niobium disilicide [P3212, trigonal], neutral Si-on-Nb antisite defect, 27-atom supercell / RPBE / density of states within about 0.4 eV of the Fermi level: 0.321 states/eV per atom
Ta2CN [P3m1, trigonal], -3% biaxial strain in the (0001) plane / PBE / density of states within about 0.4 eV of the Fermi level: 0.521 states/eV per atom
Zr2AlC MAX phase [P63/mmc, hexagonal] / LDA / density of states within about 0.4 eV of the Fermi level: 0.403 states/eV per atom
In6Al [C2/m], neutral H interstitial, 35-atom cell / PBE / density of states within about 0.4 eV of the Fermi level: 0.439 states/eV per atom
FeCo2Ni [P4/mmm], Zn substituting for Ni, 12.5% Zn / PW91 / density of states within about 0.4 eV of the Fermi level: 0.942 states/eV per atom / spin polarisation near the Fermi level: -51.37 % / net spin moment of the cell: 50.81 μB / largest spin moment on one atom: 2.693 μB
niobium diselenide, two-dimensional structure / PBE (remark: doubtful) / density of states within about 0.4 eV of the Fermi level: 0.711 states/eV per atom
actinium dihydride [Fm-3m, cubic] / PBEsol / density of states within about 0.4 eV of the Fermi level: 0.289 states/eV per atom
FePt2Ni [Pmm2, orthorhombic] / PBE / density of states within about 0.4 eV of the Fermi level: 0.886 states/eV per atom / spin polarisation near the Fermi level: -48.57 % / largest spin moment on one atom: 2.958 μB
TiMo3CN3 [P3m1, trigonal], W atom occupying a Mo lattice site (site 1 of 3), 16.7% W-doped / PBE / density of states within about 0.4 eV of the Fermi level: 0.499 states/eV per atom
HfZrTi2Si8 [Cm, monoclinic] / r²SCAN+D3(BJ)-ATM / density of states within about 0.4 eV of the Fermi level: 0.253 states/eV per atom
GaAlNAs [Pmc21, orthorhombic], O atom occupying a N lattice site, 12.5% O-doped / PBE / density of states within about 0.4 eV of the Fermi level: 0.090 states/eV per atom
ordered V3Ge0.5Si0.5 [Pm-3, cubic] / PBEsol (remark: doubtful) / density of states within about 0.4 eV of the Fermi level: 1.119 states/eV per atom
ordered TiS1.5Se0.5 [P3m1, trigonal], neutral S-on-Se antisite defect, 24-atom supercell / LDA (remark: doubtful: the average over energy may be far from the value at the Fermi level itself, and can even change the other way) / density of states within about 0.4 eV of the Fermi level: 0.431 states/eV per atom
LiTiO2 [I41/amd, tetragonal], neutral C interstitial, 32-atom supercell / PBE / density of states within about 0.4 eV of the Fermi level: 0.293 states/eV per atom
ordered Si1.5Ge0.5C [P21, monoclinic] / r²SCAN / density of states within about 0.4 eV of the Fermi level: 0.096 states/eV per atom
SnGe2 [P3m1, trigonal], neutral vacant Sn site (site 2 of 2), 24-atom supercell / TPSS / density of states within about 0.4 eV of the Fermi level: 0.235 states/eV per atom
MgCu2-type ScNi2, Cu atom occupying a Ni lattice site, 1 of 16 replaced / r²SCAN / density of states within about 0.4 eV of the Fermi level: 0.728 states/eV per atom
Ti3CN2 [P-3m1, trigonal], Se atom occupying a N lattice site, 1 of 8 replaced / PBE (remark: doubtful: the average over energy may be far from the value at the Fermi level itself, and can even change the other way) / density of states within about 0.4 eV of the Fermi level: 0.378 states/eV per atom
Ti5Al2C3 MAX phase / AM05 / density of states within about 0.4 eV of the Fermi level: 0.360 states/eV per atom
W4MoN5 [P-6m2], neutral N vacancy (site 3 of 3), 40-atom cell / PBEsol / density of states within about 0.4 eV of the Fermi level: 0.456 states/eV per atom
HfZr2TaS8, Sc atom occupying a Zr lattice site (site 1 of 2) in a sheet, 1 of 4 replaced / r²SCAN / density of states within about 0.4 eV of the Fermi level: 0.196 states/eV per atom
B2 ruthenium aluminide / LDA / density of states within about 0.4 eV of the Fermi level: 0.733 states/eV per atom
SrZrPd4Ga4 [Cmm2, orthorhombic], Ag atom occupying a Pd lattice site (site 2 of 3), 1 of 12 replaced / PBE / density of states within about 0.4 eV of the Fermi level: 0.585 states/eV per atom
BaCaCd4Sb4 [P2/m, monoclinic], Ga atom occupying a Cd lattice site (7-fold site), 12.5% Ga-doped / RPBE / density of states within about 0.4 eV of the Fermi level: 0.138 states/eV per atom